Computed values

CuThCl [No. 164] | r2SCAN, from the optical spectrum | plasma energy of the free electrons 1.80 eV
CaMg7B2 [P3m1] | r2SCAN, from the optical spectrum | plasma energy of the free electrons 4.86 eV